RPBE//r2SCAN+rVV10 gives an inhibitor layer of 1,3-dimethylimidazol-2-ylidene (bound by IMe → C5H7N2* + ½ H2) on clean Cu(111) surface (1.48 nm² periodic slab model) (remark: r2SCAN+rVV10 missed its lab check on layers' densities and losses) a saturation coverage (until sites run out or further molecules gain over 0.8 eV less than the first) of 2.7 molecules per nm².